Calculated properties

* trigonal AlMo$_2$B$_3$O$_9$ [P$\bar{3}$c1], transition: Néel: HSE06 fit to orders, Monte Carlo Néel temperature by the fit to orders in HSE06 10 K
* orthorhombic CuLa$_2$O$_4$, transition: Néel: HSE06 fit to orders, Monte Carlo Néel temperature by the fit to orders in HSE06 210 K; vs experimental value: Néel temperature 310 K (orthorhombic, approximate)
* tetragonal Fe$_3$Ni$_2$Cs$_5$O$_{10}$ [I$\bar{4}$2d], transition: Néel: HSE06 fit to orders, Monte Carlo Néel temperature by the fit to orders in HSE06 791 K
* monoclinic CrSi$_2$O$_5$ [C2/m], transition: Néel: HSE06 fit to orders, Monte Carlo Néel temperature by the fit to orders in HSE06 123 K
* tetragonal FeCuAgO$_2$ClF [P4/nmm], couplings: orders-hse06, transition: Néel, kelvin: 300: HSE06 fit to orders, Monte Carlo (remark: classical, and 407 K with the quantum factor) Néel temperature by the fit to orders in HSE06 192 K
* tetragonal Tc$_3$Ti$_7$O$_{20}$ [I4$_1$md], transition: Néel: HSE06 fit to orders, Monte Carlo Néel temperature by the fit to orders in HSE06 51 K
* CoF4 [P21/c]: HSE06 fit to orders, Monte Carlo (remark: classical, and 12 K with the quantum factor) Néel temperature by the fit to orders in HSE06 7 K
* tetragonal Os$_2$MgO$_6$ [P4$_2$/mnm], couplings: orders-hse06, transition: Néel, kelvin: 300: HSE06 fit to orders, Monte Carlo (remark: classical, and 1400 K with the quantum factor) Néel temperature by the fit to orders in HSE06 840 K